Computed values

Ru(0001) with one hcp-bound O atom per four top-layer Ru atoms (2×2 periodicity), surface Ru atom (bonded to O and 9 Ru, and to 2 C and W of the adsorbate; 0.9 Å below the adsorbate-free surface's top heavy atom; one of 3 alike) beside intact adsorbed W(CO)6, coverage 0.99 per nm²
functional: RPBE ΔSCF on r2SCAN+rVV10 geometries
remark: its lab check passed, but had no case like this; at best metastable, as a reacted form is lower
BE(Ru 3d5/2) relative to the Fermi edge with single-line experimental calibration: 280.17 eV
ruthenium 3d5/2 core-electron binding energy shift (ΔCEBE) from the same level in the substrate: 0.17 eV

clean RuAl(110) slab, surface Ru atom (bonded to H, 6 Al and 4 Ru, and to 2 Si of the adsorbate; 0.2 Å above the adsorbate-free surface's top heavy atom) beside reacted trisilylamine (split into H4NSi3 (on Al and Ru) and 5 × H (on Ru)), coverage 1.00 per nm²
functional: RPBE ΔSCF on r2SCAN+rVV10 geometries
remark: its lab check passed, but had no case like this; its calibration, in a metal, may not carry over; other products may be lower
BE(Ru 3d5/2) relative to the Fermi edge with single-line experimental calibration: 279.23 eV